Formula  Symmetry  Case  Functional  Remark  Result
BaCuScTe2Se  Cmcm  Zr on Sc's site  r2SCAN+rVV10 with HSE06 band edges  further charges may be stable  zero-phonon line energy E_ZPL for capture of a hole by the defect with charge 0 0.78 eV; E_rel (h⁺ capture at q = 0) 0.15 eV; PL band maximum ħω_max for radiative capture of a VBM hole in charge state 0 0.63 eV; luminescence band width at 300 K for capture of a hole by the defect with charge 0 0.21 eV
AgZnAsO4  I-4  F on O's site  r2SCAN with HSE06 band edges  -  zero-phonon line energy E_ZPL for capture of a hole by the defect with charge -1 1.81 eV; E_rel (h⁺ capture at q = -1) 0.58 eV; mean phonon energy Eph for capture of a hole by the -1 charge state 37 meV; HR factor S, lower limit (h⁺ capture, charge state -1) 15.8; classical barrier ΔEb for non-radiative hole capture in the -1 charge state 0.65 eV; PL band maximum ħω_max for radiative capture of a VBM hole in charge state -1 1.23 eV
In2Te2Se  Cc, monoclinic  Se(In), site 4a: 0.05 0.26 0.51  r2SCAN+rVV10 with HSE06 band edges  -  zero-phonon transition energy for electron capture by the q = 0 defect 0.98 eV; relaxation energy E_rel (electron capture, initial charge 0) 0.39 eV; average phonon energy ⟨ħω⟩ for electron trapping at a defect of charge 0 16 meV; S (Huang–Rhys, lower bound) for e⁻ capture at q = 0 23.6; classical electron capture barrier for charge state 0 0.23 eV; luminescence band maximum for radiative capture of an electron by the defect with charge 0 0.59 eV
Ca3AsCl3  Pm-3m, cubic  V(As)  r2SCAN+rVV10 with HSE06 band edges  further charges may be stable  zero-phonon transition energy for electron capture by the q = +2 defect 2.24 eV; relaxation energy E_rel (electron capture, initial charge +2) 0.45 eV; average phonon energy ⟨ħω⟩ for electron trapping at a defect of charge +2 29 meV; S (Huang–Rhys, lower bound) for e⁻ capture at q = +2 15.4; classical electron capture barrier for charge state +2 1.79 eV; luminescence band maximum for radiative capture of an electron by the defect with charge +2 1.79 eV